BaAl$_{2}$Te$_{4}$ [I422, tetragonal] by r2SCAN+rVV10 -> C11 40.1 GPa, C12 17.5 GPa, C13 16.7 GPa, C33 66.8 GPa, C44 20.1 GPa, C66 15.1 GPa